1. C (carbon) [Fd-3m, No. 227], substitutional Ti impurity, charge +1, spin 1/2, about C1 symmetry, nucleus: C with 3 C at 1.46 to 1.53 Å and 1 Ti at 1.81 Å, 1.81 Å from the atom with the most spin, the higher in isotropic coupling's size of 2 such: r²SCAN on HSE06 geometries (remark: in a test radical the isotropic part was over 25% off the all-electron value) carbon-13 contact hyperfine coupling 18.6 MHz, ¹³C anisotropic hyperfine parameter b (A∥ = a + 2b) 16.3 MHz
2. 4H-carborundum, Pd on the Si site, 4H polytype, charge 0, spin 1, on the hexagonal site of Si, about Cs symmetry, nucleus: C with 3 Si at 1.86 to 1.89 Å and 1 Pd at 2.03 Å, 2.03 Å from the atom with the most spin, mean of 2 alike: r²SCAN on HSE06 geometries (remark: the ground state is unsure; in a test radical the isotropic part was over 25% off the all-electron value) carbon-13 contact hyperfine coupling 10.3 MHz, ¹³C anisotropic hyperfine parameter b (A∥ = a + 2b) 5.31 MHz